{"formula": "amorphous InGaZnO4 with a low mass density of 5.24 g cm⁻³", "case": "O atom (of a hydroxyl; neighbours In at 2.12 Å (which has 5 O), In at 2.19 Å (6 O); H at 0.969 Å; 0.97 Å from the defect) at an O vacancy holding two H (charge +2; as one H on metal and a hydroxyl; the missing O was bonded to 2 In and 1 Ga; nearest metals Ga at 1.8 Å, In at 2.3 Å, In at 2.4 Å, Ga at 3.2 Å and In at 3.4 Å)", "xc": "r²SCAN", "remark": "such values missed their lab check; a learned potential made the glass; the sign means little, as η is near 1", "quadrupole coupling C_Q of ¹⁷O [MHz]": 6.97, "field-gradient asymmetry η": 0.90}
{"formula": "amorphous InGaZnO_x (In/Ga/Zn molar ratio 2/1/2)", "case": "O atom (bonded to 1 In, 1 Ga and 1 Zn; 2.74 Å from the defect) at interstitial H (charge +1; as a hydroxyl; nearest metals Ga at 2.3 Å, Zn at 2.4 Å, Ga at 2.5 Å, Ga at 2.9 Å and In at 3.3 Å)", "xc": "HSE06 on r2SCAN geometries", "remark": "such values missed their lab check; a learned potential made the glass; includes a lasting rearrangement of the glass", "quadrupole coupling C_Q of ¹⁷O [MHz]": 4.73}
{"formula": "amorphous InGaZnO_x (In/Ga/Zn molar ratio 1/4/1)", "case": "O atom (bonded to 1 In and 2 Ga; 2.68 Å from the defect) at an O vacancy (charge +2; the missing O was bonded to 1 In and 2 Ga; nearest metals Ga at 2.1 Å, Ga at 2.3 Å, Ga at 2.5 Å, In at 2.9 Å and Ga at 2.9 Å)", "xc": "r²SCAN", "remark": "such values missed their lab check; a learned potential made the glass", "quadrupole coupling C_Q of ¹⁷O [MHz]": 5.71, "field-gradient asymmetry η": 0.42}